First-principles data

## SrBr2·2H2O in C2/c
DFT (r2SCAN) results
electron effective mass along a direction 6° from [001]: 0.34 m_0
electron effective mass along [010]: 0.35 m_0
me* (6° from a*): 0.39 m_0

## K2Zn2MnS4 in C2/m
DFT (r2SCAN) results
electron effective mass along [010]: 0.85 m_0
electron effective mass along a direction 9° from [001]: 10 m_0
me* (9° from a*): 13 m_0

## NaScC2N4 in Pbcn
DFT (r2SCAN) results
electron mass parallel to the a-axis: 1.2 m_0
electron effective mass along c: 5.1 m_0
electron effective mass along [010]: 12 m_0

## Co2(SO4)3 in R-3c
r2SCAN+U results
me* in the ab plane: 13 m_0
electron effective mass along c: 5.9 m_0

## MnCaO3 in P6322
r2SCAN+U results
me* in the ab plane: 14 m_0
electron effective mass along c: 3.0 m_0

## NpNaRbCl5 in C2/c
r2SCAN+rVV10 results
electron effective mass along a direction 2° from [001]: 41 m_0

## Li6TeS2 in I4/mmm
DFT (r2SCAN) results
me* in the ab plane: 0.43 m_0
electron effective mass along c: 0.41 m_0

## CaBaGeS4 in P21/m
r2SCAN+rVV10 results
electron effective mass along [010]: 0.50 m_0
me* (4° from a*): 1.4 m_0
electron effective mass along a direction 4° from [001]: 1.6 m_0

## Li3NaSiO4 in I41/a
DFT (r2SCAN) results
me* in the ab plane: 0.56 m_0
electron effective mass along c: 0.60 m_0

## Pu3LiNa3S8 in R-3m
DFT (r2SCAN) results
me* in the ab plane: 16 m_0

## C4H8N2O2S in P-1
r2SCAN+rVV10 results
me* (8° from a*): 2.7 m_0
electron effective mass at 8° from the b axis: 3.8 m_0
electron effective mass along a direction 4° from the reciprocal axis c*: 38 m_0

## Sr3H5F in Cmcm
DFT (r2SCAN) results
electron effective mass along [010]: 0.49 m_0
electron effective mass along c: 0.51 m_0
electron mass parallel to the a-axis: 0.75 m_0